Computed values

compound, case, method, remark, Zn 1s BE shift (initial state only) vs. mean Zn BE of the defect-free film [eV], initial-state Zn 1s core-level binding energy shift relative to the same atom in the defect-free structure [eV]
amorphous In-Zn oxide (In:Zn = 1:3), "Zn atom (bonded to 4 O; 3.96 Å from the defect) at interstitial H (charge -1; as a hydroxyl; nearest metals Zn at 2.4 Å, Zn at 2.9 Å, In at 2.9 Å, Zn at 2.9 Å and In at 3.0 Å)", DFT (r2SCAN), "not checked against measurements; a learned potential made the glass; it may ionize in a larger cell; metals trap two of the electrons, and in HSE06 such forms are almost never as stable as charge +1; includes a lasting rearrangement of the glass; without the cell's charged background, about 0.2 eV higher per unit of positive charge; with the core hole its sign may differ", -0.03, -0.19
non-crystalline In-Zn oxide of metal composition In:Zn = 2:1, "Zn atom (bonded to 4 O; 2.37 Å from the defect) at interstitial H (charge -1; as H on metal; nearest metals Zn at 1.6 Å, Zn at 2.4 Å, In at 2.7 Å, In at 3.3 Å and In at 3.4 Å)", DFT (r2SCAN), "not checked against measurements; a learned potential made the glass; usually not the lowest form at this charge; without the cell's charged background, about 0.2 eV higher per unit of positive charge; with the core hole its sign may differ", 0.05, -0.10
non-crystalline Ga-Zn oxide of metal composition Ga:Zn = 1:5, "Zn atom (bonded to 4 O; 2.61 Å from the defect) at interstitial H (charge +1; as a hydroxyl; nearest metals Ga at 2.5 Å, Zn at 2.6 Å, Zn at 2.9 Å, Zn at 2.9 Å and Zn at 3.0 Å)", DFT (r2SCAN), "not checked against measurements; a learned potential made the glass; without the cell's charged background, about 0.2 eV higher per unit of positive charge; with the core hole its sign may differ", 0.49, 0.26
non-crystalline Ga-Zn oxide of metal composition Ga:Zn = 1:1, "Zn atom (bonded to 5 O; 3.63 Å from the defect) at an O vacancy (charge 0; the missing O was bonded to 1 Ga and 2 Zn; nearest metals Ga at 1.5 Å, Zn at 1.6 Å, Zn at 1.7 Å, Zn at 3.5 Å and Zn at 3.6 Å)", DFT (r2SCAN), not checked against measurements; a learned potential made the glass; with the core hole its sign may differ, -0.27, -0.04
amorphous indium gallium zinc oxide with an atomic ratio of In:Ga:Zn = 3:2:1, "Zn atom (bonded to 4 O; 3.18 Å from the defect) at an O vacancy holding one H (charge +1; as H on metal; the missing O was bonded to 1 In, 1 Ga and 1 Zn; nearest metals Ga at 1.7 Å, In at 2.0 Å, Zn at 3.2 Å, Ga at 3.2 Å and In at 3.7 Å)", DFT (r2SCAN), "not checked against measurements; a learned potential made the glass; includes a lasting rearrangement of the glass; without the cell's charged background, about 0.2 eV higher per unit of positive charge; with the core hole its sign may differ", 0.67, 0.37
amorphous indium gallium zinc oxide with an atomic ratio of In:Ga:Zn = 1:1:4, "Zn atom (bonded to 4 O; 4.00 Å from the defect) at interstitial H (charge -1; as H on metal; nearest metals Zn at 1.6 Å, Zn at 1.7 Å, In at 2.9 Å, In at 2.9 Å and Zn at 3.0 Å)", DFT (r2SCAN), "not checked against measurements; a learned potential made the glass; usually not the lowest form at this charge; without the cell's charged background, about 0.2 eV higher per unit of positive charge; with the core hole its sign may differ", -0.11, -0.11
non-crystalline In-Zn oxide of metal composition In:Zn = 1:5, "Zn atom (bonded to 4 O; 3.77 Å from the defect) at an O vacancy (charge +2; the missing O was bonded to 4 Zn; nearest metals Zn at 1.9 Å, Zn at 2.0 Å, Zn at 2.1 Å, Zn at 2.9 Å and Zn at 3.3 Å)", DFT (r2SCAN), "not checked against measurements; a learned potential made the glass; without the cell's charged background, about 0.2 eV higher per unit of positive charge; with the core hole its sign may differ", -0.06, -0.19
amorphous Ga-Zn oxide (Ga:Zn = 1:2), "Zn atom (bonded to 4 O; 3.32 Å from the defect) at an O vacancy (charge +2; the missing O was bonded to 4 Zn; nearest metals Zn at 1.9 Å, Zn at 2.1 Å, Zn at 2.4 Å, Zn at 3.0 Å and Zn at 3.3 Å)", DFT (r2SCAN), "not checked against measurements; a learned potential made the glass; without the cell's charged background, about 0.2 eV higher per unit of positive charge; with the core hole its sign may differ", -0.36, -0.27
amorphous indium gallium zinc oxide with an atomic ratio of In:Ga:Zn = 3:1:1, "Zn atom (neighbours O at 2.00, 2.02, 2.05 and 2.11 Å; H at 1.72 Å; nearest metal In at 2.81 Å; 1.72 Å from the defect) at interstitial H (charge -1; as H on metal; nearest metals Zn at 1.7 Å, In at 1.8 Å, Zn at 2.8 Å, Ga at 3.1 Å and In at 3.2 Å)", DFT (r2SCAN), "not checked against measurements; a learned potential made the glass; usually not the lowest form at this charge; without the cell's charged background, about 0.2 eV higher per unit of positive charge; with the core hole its sign may differ", 0.31, 0.37
amorphous indium gallium zinc oxide with an atomic ratio of In:Ga:Zn = 2:1:3, "Zn atom (bonded to 4 O; 2.55 Å from the defect) (the lower in shift of 2 such) at interstitial H (charge -1; as a hydroxyl; nearest metals Zn at 2.6 Å, Zn at 2.6 Å, In at 2.6 Å, In at 2.8 Å and In at 2.8 Å)", DFT (r2SCAN), "not checked against measurements; a learned potential made the glass; it may ionize in a larger cell; metals trap two of the electrons, and in HSE06 such forms are almost never as stable as charge +1; includes a lasting rearrangement of the glass; without the cell's charged background, about 0.2 eV higher per unit of positive charge; with the core hole its sign may differ", -0.02, 0.05
amorphous indium gallium zinc oxide with an atomic ratio of In:Ga:Zn = 1:3:2, "Zn atom (bonded to 5 O; 3.30 Å from the defect) at an O vacancy (charge +2; the missing O was bonded to 2 Ga and 1 Zn; nearest metals Ga at 1.9 Å, Zn at 2.1 Å, Ga at 2.6 Å, Ga at 3.2 Å and Zn at 3.3 Å)", DFT (r2SCAN), "not checked against measurements; a learned potential made the glass; without the cell's charged background, about 0.2 eV higher per unit of positive charge; with the core hole its sign may differ", -0.09, -0.24
amorphous indium gallium zinc oxide with an atomic ratio of In:Ga:Zn = 2:1:1, "Zn atom (bonded to 4 O; 3.30 Å from the defect) at interstitial H (charge -1; as H on metal; nearest metals Ga at 1.6 Å, In at 2.6 Å, Ga at 2.7 Å, Zn at 2.7 Å and Ga at 2.8 Å)", DFT (r2SCAN), "not checked against measurements; a learned potential made the glass; usually not the lowest form at this charge; without the cell's charged background, about 0.2 eV higher per unit of positive charge; with the core hole its sign may differ", -0.16, -0.01
melt-quenched amorphous InGaZnO4 (quench rate 3 K/ps), "Zn atom (bonded to 4 O; to 5 O without the defect; 2.31 Å from the defect) at an O vacancy with one H 2.2 Å away (charge -1; as H on metal; the missing O was bonded to 1 In, 1 Ga and 2 Zn; the metals nearest to the vacant site are Ga at 1.7 Å, Zn at 1.8 Å, Zn at 2.3 Å, In at 2.4 Å and Zn at 2.9 Å)", DFT (r2SCAN), "not checked against measurements; a learned potential made the glass; metals trap two of the electrons, and in HSE06 such forms are almost never as stable as charge +1; without the cell's charged background, about 0.2 eV higher per unit of positive charge; with the core hole its sign may differ", 0.23, 0.29
non-crystalline In-Zn oxide of metal composition In:Zn = 1:1, "Zn atom (bonded to 4 O; 3.25 Å from the defect) at interstitial H (charge +1; as a hydroxyl; nearest metals In at 2.6 Å, In at 2.7 Å, In at 2.8 Å, Zn at 3.0 Å and In at 3.1 Å)", DFT (r2SCAN), "not checked against measurements; a learned potential made the glass; without the cell's charged background, about 0.2 eV higher per unit of positive charge; with the core hole its sign may differ", 0.19, 0.04
amorphous indium gallium zinc oxide with an atomic ratio of In:Ga:Zn = 1:2:1, "Zn atom (bonded to 4 O; 2.70 Å from the defect) at an O vacancy holding one H (charge -1; as H on metal; the missing O was bonded to 1 In and 2 Ga; nearest metals Ga at 1.9 Å, In at 2.0 Å, Ga at 2.5 Å, Zn at 2.7 Å and In at 3.1 Å)", DFT (r2SCAN), "not checked against measurements; a learned potential made the glass; metals trap two of the electrons, and in HSE06 such forms are almost never as stable as charge +1; includes a lasting rearrangement of the glass; without the cell's charged background, about 0.2 eV higher per unit of positive charge; with the core hole its sign may differ", -0.17, 0.04
amorphous indium gallium zinc oxide with an atomic ratio of In:Ga:Zn = 5:1:6, "Zn atom (bonded to 4 O; 3.83 Å from the defect) at interstitial H (charge +1; as a hydroxyl; nearest metals Zn at 2.4 Å, Ga at 2.6 Å, Zn at 2.6 Å, Zn at 2.7 Å and In at 2.8 Å)", DFT (r2SCAN), "not checked against measurements; a learned potential made the glass; without the cell's charged background, about 0.2 eV higher per unit of positive charge; with the core hole its sign may differ", -0.25, -0.01
non-crystalline In-Zn oxide of metal composition In:Zn = 1:2, "Zn atom (bonded to 5 O; to 4 O without the defect; 2.68 Å from the defect) at an O vacancy holding two H (charge +2; as one H on metal and a hydroxyl; the missing O was bonded to 2 In and 2 Zn; nearest metals Zn at 1.9 Å, In at 2.4 Å, Zn at 2.7 Å, In at 2.7 Å and Zn at 3.1 Å)", DFT (r2SCAN), "not checked against measurements; a learned potential made the glass; without the cell's charged background, about 0.2 eV higher per unit of positive charge; with the core hole its sign may differ", -0.08, 0.15
non-crystalline Ga-Zn oxide of metal composition Ga:Zn = 2:1, "Zn atom (bonded to 4 O; 2.31 Å from the defect) at interstitial H (charge -1; as a hydroxyl; nearest metals Zn at 2.3 Å, Ga at 2.4 Å, Zn at 2.9 Å, Ga at 2.9 Å and Ga at 3.1 Å)", DFT (r2SCAN), "not checked against measurements; a learned potential made the glass; metals trap two of the electrons; includes a lasting rearrangement of the glass; without the cell's charged background, about 0.2 eV higher per unit of positive charge; with the core hole its sign may differ", -0.41, -0.44
amorphous indium gallium zinc oxide with an atomic ratio of In:Ga:Zn = 1:1:2, "Zn atom (bonded to 4 O; 3.83 Å from the defect) at an O vacancy (charge +2; the missing O was bonded to 2 In and 2 Zn; nearest metals Zn at 1.8 Å, In at 2.3 Å, In at 2.3 Å, Zn at 2.8 Å and Ga at 3.3 Å)", DFT (r2SCAN), "not checked against measurements; a learned potential made the glass; without the cell's charged background, about 0.2 eV higher per unit of positive charge; with the core hole its sign may differ", 0.35, -0.01
amorphous indium gallium zinc oxide with an atomic ratio of In:Ga:Zn = 1:4:1, "Zn atom (bonded to 5 O; 3.87 Å from the defect) at an O vacancy holding one H (charge -1; as H on metal; the missing O was bonded to 1 In and 2 Ga; nearest metals In at 1.7 Å, Ga at 1.9 Å, Ga at 1.9 Å, Ga at 3.2 Å and Ga at 3.6 Å)", DFT (r2SCAN), "not checked against measurements; a learned potential made the glass; metals trap two of the electrons, and in HSE06 such forms are almost never as stable as charge +1; without the cell's charged background, about 0.2 eV higher per unit of positive charge; with the core hole its sign may differ", -0.39, 0.02
amorphous In-Ga-Zn oxide (In:Ga:Zn = 2:3:1), "Zn atom (bonded to 4 O; 4.00 Å from the defect) at interstitial H (charge -1; as H on metal; nearest metals Ga at 1.6 Å, Ga at 2.3 Å, Ga at 2.5 Å, Ga at 2.7 Å and Ga at 3.0 Å)", DFT (r2SCAN), "not checked against measurements; a learned potential made the glass; usually not the lowest form at this charge; without the cell's charged background, about 0.2 eV higher per unit of positive charge; with the core hole its sign may differ", 0.04, -0.15
amorphous indium gallium zinc oxide with an atomic ratio of In:Ga:Zn = 2:1:2, "Zn atom (bonded to 4 O; 3.63 Å from the defect) at interstitial H (charge -1; as a hydroxyl; nearest metals Zn at 2.5 Å, In at 2.8 Å, In at 3.0 Å, In at 3.1 Å and Zn at 3.2 Å)", DFT (r2SCAN), "not checked against measurements; a learned potential made the glass; metals trap two of the electrons, and in HSE06 such forms are almost never as stable as charge +1; without the cell's charged background, about 0.2 eV higher per unit of positive charge; with the core hole its sign may differ", -0.08, -0.05